DFT results

Formula, System, Functional, Remark, Initial-state adsorption energy E_ads (negative values indicate binding) [eV], Energy of reaction between the separated reactants and the separated products [eV], "Reaction energy to the adsorbed products, referenced to the separated reactants, excluding desorption [eV]", Product desorption energy [eV]
"Si(100)-(2×1), with one Cl on each dimer atom", "etch step (*Si)2(*SiCl)Si• + CH3Cl(g) → (*Si)2(*SiCl)SiCl + CH3(g) (the dangling bond taking Cl from CH3Cl), 1.18 nm² cell", HSE06-D3(BJ)//r2SCAN+rVV10, not checked against measurements, -0.31, -0.42, -0.55, 0.12